compound, symmetry, system, theory, density of states N(E) averaged over approximately EF ± 0.2 eV [states/eV per atom]
PbZnCa, "P63mc, hexagonal", at 0.5 GPa, HSE, 0.084
TiZrAs, "I4/mmm, tetragonal", at 15 GPa, r²SCAN+SOC, 0.445
Ga3Ni2Co, "P4/mmm, tetragonal", -, DFT-LDA, 0.553
ordered PbSi0.5Ge1.5, "Cm, monoclinic", on the lattice of Sn2SiGe3, r²SCAN, 0.058